Computed values

Sn₂O₃ (P2₁/c) / optB86b-vdW / volume: 15.3 Å³ per atom
SrCuScS₃ (Cmcm) / HSE06 hybrid DFT / lattice thermal conductivity along a at 300 K by the Boltzmann equation in HSE06: 3.86 W/(m K) / lattice thermal conductivity along b at 300 K by the Boltzmann equation in HSE06: 1.80 W/(m K) / lattice thermal conductivity along c at 300 K by the Boltzmann equation in HSE06: 1.89 W/(m K) / free path beyond which half of the heat is carried at 300 K by the Boltzmann equation in HSE06: 12.4 nm / mean lattice thermal conductivity with one isotope of each element at 300 K by the Boltzmann equation in HSE06: 2.53 W/(m K) / share of the heat-carrying phonons' scattering that is by four-phonon collisions at 300 K by the Boltzmann equation in HSE06: 12.4 %
YRh₃Si₂ (Imma) / isotropic Eliashberg theory in r2SCAN / superconducting temperature by isotropic Eliashberg theory: 0.0 K
Nb2Cu (Fmmm) / r2SCAN meta-GGA / density: 8.67 g/cm³ / energy above competing phases: 42 meV/atom / cohesive energy: 5.53 eV/atom / states at Fermi level: 0.79 per eV per atom